DFT (r2SCAN) run on amorphous oxide of In and Ga in the atomic ratio 1:1, O atom (bonded to 3 Ga; 2.91 Å from the defect) at an O vacancy holding two H (charge +2; as one H on metal and a hydroxyl; the missing O was bonded to 3 Ga; nearest metals Ga at 1.9 Å, Ga at 2.0 Å, Ga at 2.4 Å, In at 3.3 Å and Ga at 3.3 Å) (remark: such values missed their lab check; a learned potential made the glass) finished: ¹⁷O NMR quadrupolar coupling parameter C_Q = 6.18 MHz, EFG tensor asymmetry = 0.17
DFT (PBEsol) run on polar orthorhombic (Pca21) Hf0.5Zr0.5O2 with Sr on 3.12% of the cation sites and compensating vacancies on 1.56% of the O sites, (001) film at -3% biaxial strain, one quasi-random Zr16Hf15SrO63 cell, lowest unconstrained path found for polarization reversal in 32 formula units (remark: not checked against measurements; the path passes a structure below both polar states) finished: energy barrier to polarisation reversal, ΔEb = 23.9 meV per formula unit
PBEsol on HSE06 geometries run on monoclinic ZrO2 (space group P21/c), F on O's site next to Mg on Zr's site, charge 0, spin 1/2, on the O site with 3 Zr at a mean 2.09 Å, about C1 symmetry, nucleus: O with 2 Zr at 2.01 to 2.02 Å and 1 Mg at 2.15 Å, 2.73 Å from the atom with the most spin (remark: this charge is never the stable one) finished: isotropic ¹⁷O hyperfine constant A_iso = -5.40 MHz, ¹⁷O anisotropic hfi parameter (A∥ − a)/2 = -12.5 MHz, nuclear quadrupole coupling constant of ¹⁷O = 1.32 MHz, Voronoi atomic spin population ρ = 0.081 electrons
r²SCAN+rVV10 with PBEsol's Born charges and ε∞ run on TiO2 in the rutile structure with La on 1 of the Ti sites and Cl on 1 of the O sites in 16 formula units, lowest arrangement found, stress-free, space group Cm, the ideal rutile cell's axes a ≤ b, single domain at 0 K and fixed strain (remark: this method missed its lab check; the rutile cell can't hold a distortion that may lower it; a very soft mode makes the permittivity uncertain along one axis; functionals disagree on whether it's polar; the cell is polar, so this may be a frozen ferroelectric's response; its symmetry isn't settled; undoped rutile TiO2 comes out much too soft) finished: lower bound on the mean static permittivity = 110, lower bound on the static permittivity along a = 120, lower bound on the static permittivity along b = 120, εc(0) = 106